We ran r2SCAN+rVV10 on a vacuum-separated HfO₂ (010) slab containing 6 cation planes and constructed from the non-centrosymmetric orthorhombic structure (space group Pca2_1) (c as the polar axis, uptake of 1 HF per surface in a 26 Å² cell) (remark: not checked against measurements) and found that its mean effective coordination number CN_eff for cation plane 1 from the top surface and its counterpart from the bottom surface is 5.9, its mean effective coordination number CN_eff for cation plane 2 from the top surface and its counterpart from the bottom surface is 6.8 and its mean effective coordination number CN_eff for cation plane 3 from the top surface and its counterpart from the bottom surface is 6.9.